Calculated properties

V_W⁰ in TiWPt₂Si₄ in P4/mmm, No. 123 (32-atom supercell, referenced to the pure elements) was studied in HSE06 (remark: doubtful: it includes the strain energy of another functional's geometry), where its ΔEf equals 1.06 eV.
V_Si⁰ (4-fold site) in La₂Ir₄CuSi₃ in P4̄m2, No. 115 (30-atom supercell, referenced to the pure elements) was studied in HSE06 (remark: doubtful: it includes the strain energy of another functional's geometry), where its ΔEf equals 2.40 eV.
V_Hg⁰ (site 1 of 4) in CdHg₂Te₃ in P3m1, No. 156 (36-atom supercell, referenced to the pure elements) was studied in MACE-MPA-0 (machine-learned potential), where its ΔEf equals 0.90 eV.
Within HSE06, Si_Rh⁰ in SrRh₂SiAs in I4mm, No. 107 (25-atom supercell, referenced to the pure elements) (remark: doubtful: it includes the strain energy of another functional's geometry) is found to have a ΔEf of 2.65 eV.
Br_Cl⁰ in Sr₃AsClBr₂ in P4/mmm, No. 123 (28-atom supercell, referenced to the pure elements) was studied in PET-OMat-S+D3(BJ) (machine-learned potential), where its ΔEf equals 0.45 eV.
V_In⁰ (10-fold site) in Sr₂Ag₃In₆ in P31m, No. 157 (33-atom supercell, referenced to the pure elements) was studied in PBEsol, where its ΔEf equals 1.14 eV.
Within PET-OMat-S (machine-learned potential), a neutral Au vacancy in NiAu2Sb6 in P-31m (27-atom cell, from the pure elements) is found to have a ΔEf of 0.80 eV.
V_Pt⁰ in YPt₂Al₃ in P3̄m1, No. 164 (54-atom supercell, referenced to the pure elements) was studied in PET-OMat-S (machine-learned potential), where its ΔEf equals 2.32 eV.
Within LAK, a neutral Ru-on-Ta antisite in Ta2CrRu in Fm-3m (32-atom cell, from the pure elements) (remark: doubtful: it includes the strain energy of another functional's geometry) is found to have a ΔEf of 1.59 eV.
Within GAM, In_P⁰ in In₅P₂AsSb₂ in Cm, No. 8 (30-atom supercell, referenced to the pure elements) (remark: doubtful) is found to have a ΔEf of 1.89 eV.
Within PET-OMat-S (machine-learned potential), Laᵢ⁰ in LaPd₇ in Fm3̄m, No. 225 (32-atom cell, Pd-rich growth conditions) is found to have a ΔEf of 5.98 eV.
Within MS2, S_Pd⁰ (site 1 of 2) in SrPd₂S₄ in P2₁/m, No. 11 (28-atom supercell, referenced to the pure elements) (remark: doubtful: it includes the strain energy of another functional's geometry) is found to have a ΔEf of 2.18 eV.
Oᵢ⁰ in SrMgRh₄ in F4̄3m, No. 216 (24-atom supercell, referenced to the pure elements) was studied in MACE-MPA-0 (machine-learned potential), where its ΔEf equals -1.52 eV.
Nᵢ⁰ in La₂Pt₂Pd₄B in I4/mmm, No. 139 (36-atom supercell, referenced to the pure elements) was studied in PET-OMAD-S (machine-learned potential), where its ΔEf equals -0.51 eV.
A neutral Hf vacancy (site 2 of 4) in Hf4TaC3N2 in Cm (30-atom cell, from the pure elements) was studied in PET-OMat-S (machine-learned potential), where its ΔEf equals 5.11 eV.
Va_V⁰ (next to 6 Mo, 4 Nb and 4 V) in Nb₂V₅Mo₅ in C2/m, No. 12 (36-atom supercell, referenced to the pure elements) was studied in MACE-MPA-0 (machine-learned potential), where its ΔEf equals 3.45 eV.